DFT results

- hydrogen interstitial in low-density a-InGaZnO4 with a density of 4.75 g cm⁻³: r2SCAN (remark: a learned potential made the glass; not checked against measurements; the RPA puts such levels lower in energy; some of its traps are shallow in r2SCAN, and may ionise in a larger cell) site-to-site standard deviation of the +1/-1 thermodynamic transition level 0.19 eV, standard deviation of the (+1/-1) charge transition level over sites, after any downhill hop in each charge state 0.19 eV
- alpha-quartz SiO2, B(Si)–H(i), charge -1, spin 1/2, about C1 symmetry, nucleus: B with 4 O at 1.46 to 1.47 Å, part of the defect, 2.69 Å from the atom with the most spin: DD-PBE0 on HSE06 geometries (remark: this charge is never the stable one) isotropic component of the boron-11 hyperfine interaction -0.88 MHz, dipolar hyperfine coupling T of ¹¹B (A∥ = a_iso + 2T) 1.12 MHz, CQ(¹¹B) 0.14 MHz, ∫(ρ↑ − ρ↓) dV over the atom's Voronoi cell 0.000 electrons
- Mo (Im-3m), Ni replacing Mo at the coherent twin interface with (112) twin plane: r2SCAN (remark: not checked against measurements) segregation energy at the site closest to the fault plane (negative = bound) -0.232 eV, ΔE_seg (most favorable site near the fault, negative = segregation favored) -0.486 eV
- OSG (SiCOH) with two methyl groups per three Si atoms (modeled as Si27C18O45H54), reaction Si-O + H2O → Si-OH + H-O of one molecule with one Si-O bond, for cleavage of one 1.61 Å bond selected for a low transition-state energy, where the attacked Si has 4 O neighbors and the departing O has 2 Si neighbors, with an Si–O–Si angle of 133°: r2SCAN+rVV10 (remark: the glass is a bond-switching model) ΔZPE of the pre-reaction complex (vs. free molecule + bare glass) 0.09 eV, zero-point vibrational energy (ZPVE) correction to the saddle-point energy relative to the free molecule and the gas-free glass 0.01 eV, reaction-energy zero-point correction ΔZPE (free gas and pristine glass as reference) 0.10 eV
- bare Ru(0001), bis(ethylcyclopentadienyl)ruthenium adsorbed on a full inhibitor layer of acetic acid (bound by AcOH → C2H3O2* + ½ H2; 7.6 per nm²), 1.57 nm² cell: transition-state theory on optB88-vdW//r2SCAN+rVV10 (remark: not checked against measurements; with estimated vibrations) decadic logarithm of the molecular desorption rate constant in s⁻¹ at 150 °C 12.0
- m-HfO2, C(O)–V(O), charge +1, spin 1/2, on the O site with 4 Hf at a mean 2.20 Å and the O site with 3 Hf at a mean 2.08 Å, about C1 symmetry, nucleus: C with 4 Hf at 2.12 to 2.37 Å, part of the defect and with the most spin: r2SCAN on HSE06 geometries (remark: this charge is never the stable one) ∫(ρ↑ − ρ↓) dV over the atom's Voronoi cell 0.676 electrons
- OH/H-terminated Si(100)-(2×1) (one of each per dimer, all OH on the same side of the dimer row), surface Si atom (bonded to O and 2 Si, and to O of the adsorbate; 1.4 Å below the adsorbate-free surface's top heavy atom) beside reacted acetic acid (inserted into a surface Si-Si bond), adsorbed at a surface density of 0.85 × 10¹⁴ per cm²: HSE06 ΔSCF on r2SCAN+rVV10 geometries (remark: other products may be lower) binding energy Eb of the silicon 2p3/2 level with respect to the vacuum level of the surface without adsorbates (calibrated to one measured line) 105.35 eV, Si 2p3/2 chemical shift referenced to the substrate's own Si 2p3/2 line 1.67 eV
- titanium silicide TiSi (Pnma), isolated 0.91 nm thick (010) slab, 5-layer slab at 300 K, current in the [001] direction, from site projections within atomic spheres: r2SCAN (remark: very sensitive to the Fermi level) fraction of the ballistic conductance carried by layer 1 from the top (Ti/Si) 31.1 %, fraction of the ballistic conductance carried by layer 2 from the top (Ti/Si) 12.2 %, fraction of the ballistic conductance carried by layer 3 from the top (Ti/Si) 13.2 %
- 180° ferroelectric domain wall parallel to (100) in the polar orthorhombic (Pca2_1) phase of ZrO2, tetragonal pattern unchanged across the wall, polar layers lined up, nonpolar axes a and b strained by 0% and +1.5%, respectively: r2SCAN+rVV10 average bond length of Zr in the domain interior 2.167 Å, ⟨d(Zr)⟩ at the DW 2.164 Å, average Zr bond length in the activated state for wall propagation 2.176 Å
- gas-phase reaction BMe2(OEt) → BHMe2 + MeCHO: PBE0-D3(BJ) (remark: not checked against measurements) ΔrH(298 K) 212.0 kJ mol⁻¹, entropy of reaction, ΔS_rxn (T = 298 K, P = 1 bar) 177 J/(mol K)
- Si(OEt)4 adsorbed on Ge(100)-(2×1), with one Cl on each dimer atom, intact molecule, surface coverage 0.78 nm^-2: r2SCAN+rVV10 shortest nonbonded O···Cl distance between adsorbate O and surface Cl 3.04 Å
- otherwise clean Si(001)-2×1 with one As atom replacing the atom at the nearest equivalent top site not bonded to the site, reaction H* + H* → H2(g) (recombinative desorption) at the two atoms of one dimer (Si-H and Si-H), 2.36 nm² simulation cell: HSE06-D3(BJ)//r2SCAN+rVV10 (remark: not checked against measurements) overall reaction energy, products separated 2.10 eV, energy of reaction to the adsorbed products (desorption not included) 2.01 eV, desorption energy of the gaseous product 0.09 eV